Compound & Symmetry & Functional & Result \\
\hline
CdZnTeSe & R3m & r2SCAN+rVV10 & electrons per atom (filled shells, Te 5p) 5.1; band centre from the valence band top (filled shells, Te 5p) -2.20 eV; electrons per atom (filled shells, Se 4p) 5.2; band centre from the valence band top (filled shells, Se 4p) -2.49 eV \\
silver zinc chromium fluoride (AgZnCrF$_6$) & P$\bar{3}$1c, No. 163 & r2SCAN+U & mean Bader basin volume (Ag) 20.2 Å³; mean Bader basin volume (Zn) 8.8 Å³; mean Bader basin volume (Cr) 7.5 Å³; mean Bader basin volume (F) 14.3 Å³ \\
rubidium gold plutonium sulfide (RbAuPuS$_3$) & Cmcm, No. 63 & r2SCAN+rVV10 & volume 25.4 Å³/atom \\
WMnB & Pnma & DFT (r2SCAN) & plasma frequency 2.78 eV; rms Fermi velocity 3.21 ×10⁵ m/s; resistivity times mean free path 22.0 ×10⁻¹⁶ Ω m²; lowest plasma frequency 2.64 eV; highest plasma frequency 2.86 eV; resistivity times mean free path along best axis 18.9 ×10⁻¹⁶ Ω m² \\
strontium aluminum plutonium oxide (SrAlPuO$_6$) & P$\bar{3}$1c, No. 163 & r2SCAN+U & energy above hull 128 meV/atom; density 5.99 g/cm³ \\
intermetallic HfCo$_5$ & P6/mmm, No. 191 & DFT (r2SCAN) & mean Bader charge (Hf) 1.68 e; mean Bader charge (Co) -0.34 e \\
Zn$_3$AuNi$_2$Zr$_2$Hf & Amm2, No. 38 & DFT (r2SCAN) & states at the Fermi level 0.56 per eV per atom \\
LaSrON & P4/mmm, No. 123 & DFT (r2SCAN) & field gradient Vzz (N) 1.45 ×10²¹ V/m²; field gradient's asymmetry (N) 0.00; quadrupole coupling size (N) 0.716 MHz; highest NQR line (N) 0.537 MHz \\
intermetallic MgNi$_2$Pd$_8$ & P$\bar{1}$, No. 2 & DFT (r2SCAN) & electrons per atom (filled shells, Ni 3d) 8.6; band centre from the Fermi level (filled shells, Ni 3d) -2.23 eV; electrons per atom (filled shells, Pd 4d) 9.4; band centre from the Fermi level (filled shells, Pd 4d) -2.67 eV \\
intermetallic Ca$_4$IrSn & C2/c, No. 15 & DFT (r2SCAN) & density 4.39 g/cm³ \\
intermetallic Zr$_2$FeCo & Fm$\bar{3}$m, No. 225 & DFT (r2SCAN) & energy of formation -0.18 eV/atom \\
L12 Mn$_3$Sb & - & DFT (r2SCAN) & quadrupole coupling size (Sb) 60.1 MHz; highest NQR line (Sb) 18.0 MHz \\
SrNiPtAl5 & Imm2 & DFT (r2SCAN) & states at Fermi level with spin-orbit coupling 0.30 per eV per atom \\
intermetallic YIrSn$_2$ & Cmcm, No. 63 & DFT (r2SCAN) & states at the Fermi level per eV per atom of its element (Y 4d) 0.49; states at the Fermi level per eV per atom of its element (Ir 5d) 0.48; states at the Fermi level per eV per atom of its element (Sn 5s) 0.099; states at the Fermi level per eV per atom of its element (Sn 5p) 0.20 \\
SrBO$_3$H & P2$_1$/c, No. 14 & DFT (r2SCAN) & electron density of states mass 0.51 m_e; effective density of conduction states at 300 K 9.2e+18 per cm³; distance to the next conduction band 1.18 eV; hole mass 2.8 m_e; hole density of states mass 6.2 m_e; effective density of valence states at 300 K 3.8e+20 per cm³ \\
intermetallic LaScAgZn & F$\bar{4}$3m, No. 216 & DFT (r2SCAN) & mean Bader basin volume (La) 23.2 Å³; mean Bader basin volume (Sc) 14.6 Å³; mean Bader basin volume (Ag) 29.5 Å³; mean Bader basin volume (Zn) 26.9 Å³ \\
intermetallic Pt$_2$NiSn & P4/mmm, No. 123 & DFT (r2SCAN) & volume 15.2 Å³/atom \\
intermetallic Mg$_2$Ag$_8$Au & C2/m, No. 12 & DFT (r2SCAN) & interband ε2 (3 eV) 4.7; interband ε2 (5 eV) 3.5 \\
rubidium bismuth bromide (Rb$_3$BiBr$_6$) & Pnma, No. 62 & r2SCAN+rVV10 & volume 36.9 Å³/atom \\
intermetallic Y$_2$InAl & P4/mmm, No. 123 & DFT (r2SCAN) & electrons per atom (filled shells, Y 4d) 2.2; band centre from the Fermi level (filled shells, Y 4d) -2.11 eV; electrons per atom (filled shells, In 5s) 1.1; band centre from the Fermi level (filled shells, In 5s) -5.99 eV; electrons per atom (filled shells, In 5p) 2.2; band centre from the Fermi level (filled shells, In 5p) -2.33 eV \\
GaSr$_2$O$_3$Cl & P4/nmm, No. 129 & DFT (r2SCAN) & hole mass (in the ab plane) 1.1 m_e \\
lanthanum silver silicide (LaAgSi) & Immm, No. 71 & DFT (r2SCAN) & electrons per atom (filled shells, Si 3p) 3.1; band centre from the Fermi level (filled shells, Si 3p) -2.45 eV \\
Y6C2S & C2/m & DFT (r2SCAN) & elastic constant (C46) 17.5 GPa \\
intermetallic Y$_2$AgZn$_3$Ga$_4$ & P$\bar{4}$m2, No. 115 & DFT (r2SCAN) & interband ε2 (3 eV) 16; interband ε2 (5 eV) 7.6 \\